First-principles data

formula; space group; case; theory; remark; cleaving energy [J m-2]
SnPb3O4; I4mm; sheet, 3 layers; rVV10; -; 0.55
C; Fmmm; sheet, 3 layers; rev-vdW-DF2; -; 0.39
chromium(III) oxide chloride (CrOCl); Pmmn, #59; sheet, 2-layer-thick film; rev-vdW-DF2; -; 0.23
NbSnPtS6; Cm, #8; sheet, 1 ML; PBE+D3(BJ); -; 0.43
2H-stannic sulfide; P-3m1, #164; sheet, 2-layer-thick film; PBE+D3(BJ); -; 0.33
antimony(III) selenide (Sb2Se3); Pnma, #62; sheet, 1 ML; PET-OMAD-S+D3(BJ) (machine-learned potential); -; 0.90
lead dibromide (PbBr2); P3m1, #156; sheet, 2-layer-thick film; r2SCAN+rVV10; -; 0.18
BiSbTe3; P2_1/m, #11; sheet, 2-layer-thick film; PBE+D3(BJ); -; 0.45
beta-indium(II) selenide; P6_3/mmc, #194; sheet, 2-layer-thick film; PET-OMat-S+D3(BJ) (machine-learned potential); -; 0.32
NbWS4; Pm, #6; sheet, 2-layer-thick film; PBE+D3(BJ); -; 0.65
ordered Sn0.5Ge0.5S0.5Se0.5; Pmc2_1, #26; sheet, 4-layer-thick film; LDA; doubtful; 0.49
MnOF; Pnma, #62; sheet, 1 ML; rev-vdW-DF2; -; 0.32
SiH; P-3m1, #164; sheet, 5-layer-thick film; r2SCAN+D3(BJ); -; 0.18
dibismuth tritelluride (Bi2Te3); R-3m, #166; sheet, 2-layer-thick film; PBE+D3(BJ); -; 0.46
barium tin tetrafluoride (BaSnF4); P4/nmm, #129; sheet, 1 ML; PET-MAD-S 1.6+D3(BJ) (machine-learned potential); -; 0.31
indium(II) sulfide (InS); P6_3/mmc, #194; sheet, 3-layer-thick film; r2SCAN+D3(BJ); -; 0.26
ordered PtS0.25Se1.75; Pm, #6; sheet, 2-layer-thick film; r2SCAN+D3(BJ); -; 0.45
Ga8Se7S; Cm; sheet, 1 layer; PBE+D3(BJ); doubtful; 0.31
GeSb2SeTe3; R3m; sheet, 2 layers; LDA; -; 0.35
niobium(IV) selenide (NbSe2); P6_3/mmc, #194; sheet, 4-layer-thick film; PBE+D3(BJ); -; 0.66
AgP2VSe6; C2, #5; sheet, 1 ML; PBE+D3(BJ); -; 0.37
CuSnO2; P4mm; sheet, 2 layers; PBE+D3(BJ); -; 0.39
NbSnS4; P2/m, #10; sheet, 2-layer-thick film; r2SCAN+D3(BJ); -; 0.37
ordered Sb2S0.5Se0.5Te2; Pm, #6; sheet, 1 ML; PBE+D3(BJ); -; 0.46
B4N3P; R-3m, #166; sheet, 2-layer-thick film; PBE+D3(BJ); -; 0.31
Hf2TiSnS8; P2/m, #10; sheet, 2-layer-thick film; PET-OMAD-S+D3(BJ) (machine-learned potential); -; 0.67
SnPtS4; P2/m, #10; sheet, 2-layer-thick film; SevenNet-l3i5+D3(BJ) (machine-learned potential); -; 0.44
W2MoReS8; Pm, #6; sheet, 2-layer-thick film; rev-vdW-DF2; -; 0.52
PbGePBr; Pmn2_1, #31; sheet, 1 ML; rev-vdW-DF2; -; 0.33
GST-124 (GeSb2Te4); R3m, #160; sheet, 2-layer-thick film; LDA; -; 0.46
TiSnS2Se2; P2/m, #10; sheet, 1 ML; PBE+D3(BJ); -; 0.41
PtO2; P63mc; sheet, 1 layer; MACE-MPA-0+D3(BJ) (machine-learned potential); -; 0.67